r2SCAN predicts that Gd6WO12 (R-3) (at 600 K) has a 3rd-order/2nd-order force ratio in percent for thermal displacements with classical statistics of 21, a Γ_4ph as a percentage of Γ_total for heat-carrying phonons of 14 and a percentage contribution of tunneling to thermal conductivity of 28.
r2SCAN predicts that Dy2O2(CN2) (P-3m1) (at 300 K) has a 3rd-order/2nd-order force ratio in percent for thermal displacements with classical statistics of 16, a Γ_4ph as a percentage of Γ_total for heat-carrying phonons of 13 and a percentage contribution of tunneling to thermal conductivity of 2.
r2SCAN predicts that Ti7NbN8 (Fm-3m) (at 300 K) has a 3rd-order/2nd-order force ratio in percent for thermal displacements with classical statistics of 14 and a Γ_4ph as a percentage of Γ_total for heat-carrying phonons of 22.
r2SCAN+rVV10 gives Ga2S3 (Cm) (at 600 K) a 3rd-order/2nd-order force ratio in percent for thermal displacements with classical statistics of 25, a Γ_4ph as a percentage of Γ_total for heat-carrying phonons of 20 and a percentage contribution of tunneling to thermal conductivity of 4.
r2SCAN gives BaCdPF (P4/nmm) (at 300 K) a 3rd-order/2nd-order force ratio in percent for thermal displacements with classical statistics of 22, a Γ_4ph as a percentage of Γ_total for heat-carrying phonons of 10 and a percentage contribution of tunneling to thermal conductivity of 3.
r2SCAN+rVV10 gives CuGaGeTe4 (I-4) (at 600 K) a 3rd-order/2nd-order force ratio in percent for thermal displacements with classical statistics of 27, a Γ_4ph as a percentage of Γ_total for heat-carrying phonons of 15 and a percentage contribution of tunneling to thermal conductivity of 3.
r2SCAN+rVV10 gives HgAl2Te4 (I-4) (at 600 K) a 3rd-order/2nd-order force ratio in percent for thermal displacements with classical statistics of 28, a Γ_4ph as a percentage of Γ_total for heat-carrying phonons of 23 and a percentage contribution of tunneling to thermal conductivity of 9.
r2SCAN predicts that ordered Mg0.5Hg0.5SiAs2 (I-4) (at 600 K) has a 3rd-order/2nd-order force ratio in percent for thermal displacements with classical statistics of 25, a Γ_4ph as a percentage of Γ_total for heat-carrying phonons of 31 and a percentage contribution of tunneling to thermal conductivity of 9.